## ZrSe2 in R-3m, No. 166
r²SCAN+D3(BJ) results
shear modulus (Hill average): 16.85 GPa
Young's modulus (Hill average): 43.23 GPa
elastic constant C11: 115.0 GPa
elastic constant C12: 24.39 GPa
elastic constant C13: 9.42 GPa

## Ga2BAs2Sb in P3m1, No. 156
PET-OMAD-S (machine-learned potential) results
shear modulus (Hill average): 34.64 GPa
Young's modulus (Hill average): 89.67 GPa
elastic constant C11: 120.8 GPa
elastic constant C12: 48.77 GPa
elastic constant C13: 38.27 GPa
elastic constant C33: 164.9 GPa

## ordered Mg0.5Cd0.5Te in P-3m1, No. 164
MACE-MPA-0 (machine-learned potential) results
shear modulus (Hill average): 13.88 GPa
Young's modulus (Hill average): 38.03 GPa
elastic constant C11: 71.10 GPa
elastic constant C12: 40.42 GPa
elastic constant C13: 33.97 GPa
elastic constant C33: 81.00 GPa

## PtRuCu2Al6 in P3m1, No. 156
MACE-MPA-0 (machine-learned potential) results
shear modulus (Hill average): 68.34 GPa
Young's modulus (Hill average): 174.5 GPa
elastic constant C11: 206.5 GPa
elastic constant C12: 80.92 GPa
elastic constant C13: 79.38 GPa
elastic constant C33: 294.1 GPa

## TaWCo4 in P-3m1
PET-OMat-S (machine-learned potential) results
shear modulus (Hill average): 100.9 GPa
Young's modulus (Hill average): 262.8 GPa
elastic constant C11: 390.9 GPa
elastic constant C12: 145.2 GPa
elastic constant C13: 143.0 GPa
elastic constant C33: 357.2 GPa

## InAl4P4Sb in R3m
PET-OMAD-S (machine-learned potential) results
shear modulus (Hill average): 18.39 GPa
Young's modulus (Hill average): 50.78 GPa
elastic constant C11: 110.6 GPa
elastic constant C12: 56.99 GPa
elastic constant C13: 41.52 GPa
elastic constant C33: 135.3 GPa

## RbHgTlCl6 in P312, on the lattice of CsHgTlCl6
DFT (PBEsol) results
shear modulus (Hill average): 3.45 GPa
Young's modulus (Hill average): 9.34 GPa
elastic constant C11: 21.97 GPa
elastic constant C12: 14.13 GPa
elastic constant C13: 5.59 GPa

## La2Cu2AlInGa4 in Pmm2, No. 25
MACE-MPA-0 (machine-learned potential) results
shear modulus (Hill average): 42.90 GPa
Young's modulus (Hill average): 106.8 GPa
Poisson's ratio (Hill average): 0.245
longitudinal speed of sound in a polycrystal: 4.341 km/s
transverse speed of sound in a polycrystal: 2.522 km/s
elastic Debye temperature: 305.3 K

## ordered CdSe0.5Te0.5 in P3m1, No. 156
DFT (r2SCAN) results
shear modulus (Hill average): 14.10 GPa
Young's modulus (Hill average): 38.28 GPa
elastic constant C11: 64.51 GPa
elastic constant C12: 37.27 GPa
elastic constant C13: 31.12 GPa

## Ar in R-3m
PET-OMAD-S+D3(BJ) (machine-learned potential) results
shear modulus (Hill average): 1.92 GPa
Young's modulus (Hill average): 4.22 GPa
energy relative to the fcc structure: 0.82 meV/atom
Poisson's ratio (Hill average): 0.100
measured: Ar (solid, Fm-3m): shear modulus = 1 GPa (76.8 K, Hill average of single-crystal elastic constants), Young's modulus = 3.5 GPa (0 K), Poisson's ratio = 0.25 (0 K, sonic)

## CoPd2 in Pnma, No. 62
EAM (force field) results
shear modulus (Hill average): 62.39 GPa
Young's modulus (Hill average): 169.7 GPa
Poisson's ratio (Hill average): 0.360
longitudinal speed of sound in a polycrystal: 5.098 km/s
transverse speed of sound in a polycrystal: 2.384 km/s
elastic Debye temperature: 333.9 K

## Nb4Ga2GeC in P-3m1, No. 164
SevenNet-l3i5 (machine-learned potential) results
remark: doubtful: it relaxed to a cell whose proportions differ from the given one's by over 8%
shear modulus (Hill average): 49.98 GPa
Young's modulus (Hill average): 135.7 GPa
elastic constant C11: 210.2 GPa
elastic constant C12: 129.4 GPa
elastic constant C13: 136.2 GPa
elastic constant C33: 205.1 GPa